DFT results

| Compound | Space group | Case | Theory | Remark | Result |
|---|---|---|---|---|---|
| PbCd2Cl6 | P-31m | - | r2SCAN+U, scaled to measurement | - | Eem(Mn²⁺) from r²SCAN+U 1.98 eV |
| Sc8N7 | Fm-3m | - | r²SCAN | - | net magnetization 0.00 μ_B/atom |
| Ag3Sc(PO4)2 | C2/m | - | r2SCAN+rVV10 | - | DOS effective mass of electrons mde 0.59 m₀; m*_DOS,h 9.75 m₀; minimum energy separation to the next conduction band for states near the CBM 2.17 eV; electron effective mass in the lightest direction 0.49 m₀; heaviest principal electron mass 0.78 m₀; abs(Ec↑ − Ec↓) 0.00 eV |
| Gd7CoSc8O16 | R-3m | - | r²SCAN | the magnetic order is undecided | maximum local magnetic moment 6.88 Bohr magnetons; saturation magnetisation μ_0M_s 0.22 T; modulus of the electron spin polarization P(EF) 8 %; energy gain of the FM state over the most stable alternative spin configuration -7 meV per magnetic atom |
| LiBa3N | C2/m | no spin | r²SCAN | - | formation energy from the elements -0.38 eV per atom |
| kesterite-type Ag2ZnGeSe4 | - | - | HSE | - | calculated smallest direct band-gap energy Eg,dir 1.26 eV; calculated electronic band gap Eg with SOC included 1.20 eV |
| η-carbide Nb4Ni2C | - | - | r²SCAN | - | G 97 GPa; modulus of elasticity 254 GPa |
| Mg2Ti3O8 | P6_3mc | aluminum interstitial defect | r2SCAN, against HSE06's band edges | - | min(ET − EV, EC − ET) for the deepest defect level 0.79 eV |